First-principles data

Ga vacancy near the Al2O3/GaN(0001) interface, 0.8 Å into the GaN from interface 1, the Ga face, (0001), of GaN against Al2O3
functional: HISS
remark: one site in one model; a metastable level in HSE06; a broken-symmetry spin state; the same calculation in HSE06 missed its lab check
trap energy ET − EV for the 0/-1 transition, with respect to the GaN valence band: 1.65 eV

interstitial H near the interface of Al2SiO5 on GaN(0001), 1.8 Å into the amorphous Al2SiO5 from interface 1, the Ga face, (0001), of GaN against Al2SiO5, bonded to 1 O at charge +1, bonded to 1 Si at charge -1
functional: HSE06 hybrid DFT
remark: one site in one model; a metastable level; includes a wider rearrangement of the stack; the H stays a proton, with its electrons on the stack's own atoms; not converged with the cell's size; this method missed its lab check
trap energy ET − EV for the 0/-1 transition, with respect to the GaN valence band: 1.14 eV
EC − Et (0/-1, GaN): 2.07 eV
(0/-1) charge transition level above the a-Al2SiO5 VBM: 1.95 eV
(0/-1) charge transition level below the CBM of amorphous Al2SiO5: 3.76 eV

Ga vacancy near the HfO2/GaN(0001) interface, 0.9 Å into the GaN from interface 1, the Ga face, (0001), of GaN against HfO2, at a site bonded to 3 N + 1 O
functional: TASK
remark: one site in one model; the defect moves or rebonds away from this site; includes a wider rearrangement of the stack; not converged with the cell's size; the same calculation in HSE06 missed its lab check
trap energy ET − EV for the +4/+3 transition, with respect to the GaN valence band: 0.18 eV
trap energy ET − EV for the +3/+2 transition, with respect to the GaN valence band: 1.66 eV
trap energy ET − EV for the +2/+1 transition, with respect to the GaN valence band: 1.27 eV
trap energy ET − EV for the +1/-2 transition, with respect to the GaN valence band: 1.27 eV

a Ga vacancy near the interface of SiO2 on the polar faces of GaN, 1.2 Å into the GaN from interface 2, the N face, (000-1), of GaN against SiO2, at a site bonded to 4 N
functional: HSE06 hybrid DFT
remark: one site in one model; includes a wider rearrangement of the stack; not converged with the cell's size; this method missed its lab check
trap energy ET − EV for the +3/+2 transition, with respect to the GaN valence band: 1.08 eV
EC − Et (+3/+2, GaN): 2.13 eV
(+3/+2) charge transition level above the a-SiO2 VBM: 2.14 eV
(+3/+2) charge transition level below the CBM of amorphous SiO2: 5.34 eV
trap energy ET − EV for the +2/+1 transition, with respect to the GaN valence band: 1.46 eV
EC − Et (+2/+1, GaN): 1.75 eV

V_Al near the interface of coherently strained Al0.5Ga0.5N on GaN(0001), 1.0 Å into the Al0.5Ga0.5N from interface 2, the N face, (000-1), of GaN against Al0.5Ga0.5N, at a site bonded to 4 N
functional: HSE06 hybrid DFT
remark: one site in one model; the defect moves or rebonds away from this site; not converged with the cell's size; this method missed its lab check
trap energy ET − EV for the +3/0 transition, with respect to the GaN valence band: 0.76 eV
EC − Et (+3/0, GaN): 2.45 eV
trap energy ET − EV for the +3/0 transition, with respect to the Al0.5Ga0.5N valence band: 1.13 eV
EC − Et (+3/0, Al0.5Ga0.5N): 3.02 eV

V_N near the Si3N4/GaN(1-100) interface, 4.4 Å into the GaN from interface 2, at a site bonded to 4 Ga
functional: r2SCAN meta-GGA
remark: one site in one model; one charge is only metastable; the same calculation in HSE06 missed its lab check
trap energy ET − EV for the 0/-1 transition, with respect to the GaN valence band: 2.51 eV

Si on Ga's site with added H near the interface of pseudomorphic Al0.25Ga0.75N on GaN(0001), 3.6 Å into the GaN from interface 1, the Ga face, (0001), of GaN against Al0.25Ga0.75N
functional: TASK
remark: one site in one model; one charge is only metastable; the passivant doesn't stay bonded at the defect; the same calculation in HSE06 missed its lab check
trap energy ET − EV for the +2/+1 transition, with respect to the GaN valence band: 3.14 eV